DFT results

4H-silicon carbide, chlorine-on-carbon substitution complexed with a vanadium-on-silicon substitution, 4H, charge +2, spin 1, on quasi-cubic C and Si sites, C3v symmetry by HSE06 -> sum of C atomic spin populations 0.07 electrons, sum of Cl atomic spin populations 0.03 electrons, sum of Si atomic spin populations 0.10 electrons, sum of V atomic spin populations 1.80 electrons
tetragonal SrTiO3 in I4/mcm, Au on Ti's site, net spin 0 μB at charge -1 and 1 μB at charge -2 by DD-r2SCAN (remark: one charge is never the lowest (negative U); depends on the cell's size; may include a distortion of the host itself; such values missed their lab check) -> vertical excitation energy from the defect level to the CBM, initial charge state -2 2.34 eV, vertical photoluminescence energy for hole capture at charge -2 1.41 eV
4-atom Ta nanocluster on the CH<sub>3</sub>-capped Si(111) surface, one CH<sub>3</sub> per top Si atom, most stable structure located, not reacted with the substrate by rev-vdW-DF2 (remark: the same calculation in r2SCAN+rVV10 missed its lab check; includes a change of depth between the clusters; rests on an intact structure that is metastable against reacting with the surface) -> reaction energy for dissociation into adsorbed fragments of 2 and 2 atoms 7.36 eV
O vacancy close to the GaN(0001)/Al<sub>2</sub>SiO<sub>5</sub> interface, 0.8 Å into the amorphous Al2SiO5 from interface 1, the Ga face, (0001), of GaN against Al2SiO5, total charge +2, reaction: H in the O vacancy + H on a nearby anion → the vacancy + H2 by HSE06 (remark: one path at one site in one model; the reactants have a lower arrangement; not checked against measurements) -> E<sub>a</sub>,fwd 1.42 eV, total-energy change from initial to final state 1.00 eV
diffusive transport of tantalum along the Σ5[001](310) symmetric tilt GB in molybdenum (bcc) by PBEsol (remark: the same calculation in r2SCAN missed its lab check; may depend on the cell's width) -> Q along [001] (formation + migration) 3.07 eV, activation energy difference relative to bulk diffusion, along the easiest direction -1.23 eV, Q<sub>gb</sub> − Q<sub>v</sub> + E<sub>seg</sub> (minimum over directions, E<sub>seg</sub> < 0 for segregation) -1.20 eV
(0001) face of beta-Si<sub>3</sub>N<sub>4</sub> carrying 6.0 NH<sub>2</sub> sites and 6.0 NH sites per nm², band of the N-H stretch of weakly hydrogen-bonded NH bonded to two Si (2 modes per cell) at the reacting site before the step N-H* + B2H6 → N-B2H5* + H2, in-plane cell area of 1.5 nm² by rev-vdW-DF2 (remark: not checked against measurements) -> I<sub>IR</sub> per cell (E ⊥ surface) 25 km/mol
reaction Al(CH3CH(CH2)CH3)3I* + Cu* → Al(CH3CH(CH2)CH3)2I* + Cu(CH3CH(CH2)CH3)* on Al/Cu-terminated θ-CuAl2(101) by optB88-vdW//rev-vdW-DF2 (remark: the same calculation in rev-vdW-DF2 missed its lab check) -> barrier height from the separately adsorbed reactants 0.78 eV
GaN(0001) surface with hydrogen adatoms, neutral P atom on N's site, three-quarters of the surface atoms H-terminated, A = 1.05 nm² per cell by ωB97M-V//r2SCAN+rVV10 (remark: r2SCAN+rVV10 missed its lab check) -> segregation energy from the sixth atomic layer to the second atomic layer, negative if favourable -1.24 eV
cubic carbon in No. 227, nickel at a substitutional site (Ni<sub>C</sub>), charge 0, spin 1, about C3v symmetry, nucleus: Ni with 4 C at 1.76 to 1.77 Å, part of the defect and with the most spin by r2SCAN on HSE06 geometries (remark: not checked against measurements) -> eQV_zz/h for ⁶¹Ni 76.7 MHz
interstitial H in amorphous In-Sn oxide (In:Sn = 9:1) by HSE06 (remark: a learned potential made the glass; not checked against measurements) -> σ(E<sub>m</sub>,min) over sites, proton hop to another O, q = +1 0.23 eV
Ruddlesden-Popper Sr4Ti3O10 with 2 Pb for Sr in 2 formula units, lowest arrangement found, stress-free, space group P-1 by HSE06 on r2SCAN+rVV10 geometries (remark: not checked against measurements) -> calculated band gap 2.72 eV
second intermediate of Si–N bond scission in Si(CH<sub>3</sub>)<sub>2</sub>(NH<sub>2</sub>)–NHSiH<sub>3</sub> (SiCN cluster model) by HF<sub>2</sub>⁻ plus NH<sub>4</sub>⁺ in aqueous solution, 3 further explicit waters, etchant at 1 mol/L, its parts already together, associative path; at this point: adduct by ωB97M-V/SMD//B3LYP-D4 -> WBI of the Si–N bond to the leaving group 0.59, IAO atomic charge at the Si centre 1.64 e, charge of the departing N atom in the intrinsic atomic orbital basis -0.95 e, Si-F Wiberg bond order (new bond) 0.47